monoclinic MoSn$_{2}$O$_{6}$ (space group P2$_{1}$/c, No. 14), temperature: 300; r2SCAN (remark: without scattering by spins); largest principal value of the r2SCAN BTE lattice thermal conductivity tensor at 300 K: 25.16 W/mK; directionally averaged lattice thermal conductivity κ$_{l}$ at 300 K for a monoisotopic composition (Peierls–Boltzmann equation, r2SCAN): 23.04 W/mK; lattice contribution to the thermal conductivity along a at 300 K (Boltzmann transport, r2SCAN functional): 21.49 W/mK; κ$_{L}$ along b at 300 K (r2SCAN, phonon BTE): 20.29 W/mK; κ$_{L}$,c(300 K) from DFT (r2SCAN) + phonon BTE: 25.15 W/mK
(211)-oriented tetragonal Zr$_{5}$Ge$_{4}$ surface (space group P4$_{1}$2$_{1}$2, No. 92); r2SCAN; E$_{surf}$: 1.82 J/m2
beta′-molybdenum trioxide; G0W0 with the Bethe-Salpeter equation (from r2SCAN); computed G0W0+BSE optical gap: 2.72 eV; G0W0-BSE energy of the first direct exciton: 2.72 eV; computed exciton binding energy included in the optical gap: 0.36 eV; vs measured: MoO3 (Pnma): optical gap = 3.05 eV (direct edge, optical spectra)
(110)-oriented monoclinic VPaO$_{5}$ surface (space group C2/c, No. 15); r2SCAN+rVV10; E$_{surf}$: 0.73 J/m2
(10$\bar{1}$1)-oriented trigonal CaBa$_{2}$O$_{3}$ surface (space group P$\bar{3}$m1, No. 164); r2SCAN; E$_{surf}$: 0.56 J/m2
Ag2CdSiTe4 (space group I-42m); r2SCAN+rVV10, from the elastic constants; longitudinal elastic wave velocity of the polycrystalline aggregate: 3.38 km s⁻¹; polycrystalline shear wave velocity v$_{s}$: 1.55 km s⁻¹; elastic Debye temperature: 164 K
cubic Hf$_{3}$MgN$_{4}$ (space group Pm$\bar{3}$m, No. 221); r2SCAN, Reuss's bound at 300 K; r2SCAN Reuss-averaged bulk modulus at 300 K: 250.0 GPa
orthorhombic Ni$_{5}$VO$_{10}$B$_{2}$ (space group Pmc2$_{1}$, No. 26); r2SCAN+U; bulk elastic modulus: 190 GPa
(110)-oriented beta′-ZnAg surface (space group Pm$\bar{3}$m, No. 221); r2SCAN; work function φ: 4.66 eV
monoclinic barium cerium(IV) phosphate (space group C2/m, No. 12); r2SCAN; average volume per atom: 15.7 Å3/atom
orthorhombic Bi$_{2}$In$_{2}$Sc$_{5}$ (space group Cmce, No. 64); r2SCAN+rVV10; average volume per atom: 24.6 Å3/atom
orthorhombic SnMnLiO$_{4}$ (space group Imma, No. 74); r2SCAN+U with independent particles and r2SCAN+U's gap, where absorption reaches 1 per μm (remark: by direct transitions alone, 0.16 eV above the indirect gap); photon energy at which the absorption coefficient reaches 1 μm⁻¹: 1.61 eV